DFT results

r2SCAN+rVV10 predicts that Sc₃InN(110) [Pm3̄m] on a tantalum nitride (100) [Fm3̄m] substrate, fit 2 has an interface separation energy of 2.16 J m-2, a closest atomic contact across the interface of 2.14 Å and a work function difference (Sc₃InN minus TaN) of -0.280 eV.

r2SCAN+rVV10 gives Pnma TaVO5(100) on P42/mnm SnO2(101) an interface separation energy of 1.10 J m-2, a closest atomic contact across the interface of 1.95 Å and an interface dipole barrier of 0.475 eV.

r2SCAN+rVV10 predicts that Cc Cu2GeSe3(010) on Fm-3m CdF2(110) has an interface separation energy of 0.911 J m-2, a closest atomic contact across the interface of 1.82 Å and an interface dipole barrier of 0.883 eV.

r2SCAN+rVV10 gives indium monoselenide (0001) [R3m] on a magnesium ditelluride (110) [Pa3̄] substrate an interface separation energy of 0.210 J m-2, a closest atomic contact across the interface of 3.14 Å and an interface dipole barrier of -0.112 eV.

r2SCAN+rVV10 gives lithium phosphide (0001) [P6₃/mmc] on a scandium oxysulfide (0001) [P6₃/mmc] substrate an interface separation energy of 0.634 J m-2, a closest atomic contact across the interface of 1.97 Å and an interface dipole barrier of -0.620 eV.

r2SCAN+rVV10 gives LuMg(110) [Pm3̄m] on a Ti₄O₅(101) [I4/m] substrate an interface separation energy of 2.78 J m-2, a closest atomic contact across the interface of 2.16 Å and a work function difference (LuMg minus Ti₄O₅) of 0.554 eV.

r2SCAN+rVV10 gives Pnma Cs2S(001) on R-3 CaSnO3(10-14) an interface separation energy of 0.799 J m-2, a closest atomic contact across the interface of 2.83 Å and an interface dipole barrier of -2.49 eV.

r2SCAN+rVV10 predicts that lanthanum monoselenide (100) [Fm3̄m] on a Ba₂ZrO₄(001) [I4/mmm] substrate, fit 2 (remark: this method failed a lab check: work of separation) has an interface separation energy of 0.558 J m-2.

r2SCAN+rVV10 predicts that rubidium hexachlorotellurate (100) [Fm3̄m] on a cadmium selenide (112̄0) [P6₃mc] substrate, fit 2 has an interface separation energy of 0.241 J m-2, a closest atomic contact across the interface of 2.71 Å and an interface dipole barrier of -1.24 eV.

r2SCAN+rVV10 gives vanadium aluminum carbide (0001) [P6₃/mmc] on a ruthenium(101̄0) [P6₃/mmc] substrate, fit 3 an interface separation energy of 5.87 J m-2, a closest atomic contact across the interface of 2.20 Å and a work function difference (V₂AlC minus Ru) of -0.0912 eV.

r2SCAN+rVV10 predicts that titanium dioxide (100) [P4₂/mnm] on a Sr₄P₂O(001) [I4/mmm] substrate, fit 3 has an interface separation energy of 0.931 J m-2, a closest atomic contact across the interface of 2.41 Å and an interface dipole barrier of 2.11 eV.

r2SCAN+rVV10 gives magnesium oxide (100) [Fm3̄m] on a lead zirconate (001) [Pbam] substrate an interface separation energy of 1.97 J m-2, a closest atomic contact across the interface of 2.09 Å and an interface dipole barrier of -0.000901 eV.

r2SCAN+rVV10 gives Pd₃S(001) [Cmcm] on a GST(0001) [P3̄m1] substrate (remark: this method failed a lab check: work of separation) an interface separation energy of 1.20 J m-2.

r2SCAN+rVV10 gives boron arsenide (111)B [F4̄3m] on a SmSI(0001) [R3̄m] substrate an interface separation energy of 0.159 J m-2 and a closest atomic contact across the interface of 3.57 Å.

r2SCAN+rVV10 predicts that Fm-3m Pt(110) on Pm-3m ZrRu(110) has an interface separation energy of 4.91 J m-2, a closest atomic contact across the interface of 2.56 Å and a work function difference (Pt minus ZrRu) of 1.13 eV.

r2SCAN+rVV10 predicts that ruthenium(101̄1) [P6₃/mmc] on a zinc hexafluorostannate (011̄2) [R3̄] substrate (remark: this method failed a lab check: work of separation) has an interface separation energy of 0.518 J m-2.

r2SCAN+rVV10 gives BaPdS₂(110) [Cmcm] on a tungsten disulfide (0001) [P6₃/mmc] substrate an interface separation energy of 0.378 J m-2, a closest atomic contact across the interface of 3.32 Å and an interface dipole barrier of -0.824 eV.

r2SCAN+rVV10 predicts that AlTi₄N₃(0001) [P6₃/mmc] on a copper(110) [Fm3̄m] substrate, fit 4 has an interface separation energy of 4.25 J m-2, a closest atomic contact across the interface of 2.49 Å and a work function difference (AlTi₄N₃ minus Cu) of 0.404 eV.

r2SCAN+rVV10 gives germanium(110) [Fd3̄m] on a Sr₃SiO(001) [Pnma] substrate, fit 2 an interface separation energy of 1.72 J m-2, a closest atomic contact across the interface of 2.28 Å and an interface dipole barrier of 2.48 eV.

r2SCAN+rVV10 predicts that TaNi₂(110) [I4/mmm] on a silicon nitride (0001) [P6₃/m] substrate (remark: this method failed a lab check: work of separation) has an interface separation energy of 4.13 J m-2.

r2SCAN+rVV10 predicts that silver(111) on ζ-Fe2N-type ditungsten carbide (101) has a work of interfacial separation per unit area of 2.58 J m-2, a work of adhesion (lesser of the work of separation and twice the metal surface energy) of 2.48 J m-2, a θc of 0 deg and an interfacial distance of 2.07 Å.

r2SCAN+rVV10 predicts that zirconium dihydride (101) [I4/mmm] on a titanium carbide (100) [Fm3̄m] substrate has an interface separation energy of 2.86 J m-2, a closest atomic contact across the interface of 1.99 Å and a work function difference (ZrH₂ minus TiC) of -0.993 eV.

r2SCAN+rVV10 gives lead sulfide (100) [Fm3̄m] on a NdSF(001) [P4/nmm] substrate an interface separation energy of 0.356 J m-2, a closest atomic contact across the interface of 3.14 Å and an interface dipole barrier of -0.153 eV.

r2SCAN+rVV10 predicts that P6/mmm NbB2(0001) on Fm-3m TaN(100), fit 2 has an interface separation energy of 3.67 J m-2, a closest atomic contact across the interface of 2.21 Å and a work function difference (NbB₂ minus TaN) of 3.28 eV.